Simulation summary

Crystal & Symmetry & Theory & Remark & ΔE$_{mix}$ vs. Cm PbZrO$_3$ and Cm PbHfO$_3$ [meV per atom] \\
\hline
ordered PbHf$_{0.5}$Zr$_{0.5}$O$_3$ & P1, no. 1 & DFT (PBEsol) & doubtful: the cells may differ in a second way, such as a distortion that only some of them made, so their differences needn't come from the stated change & -1.051 \\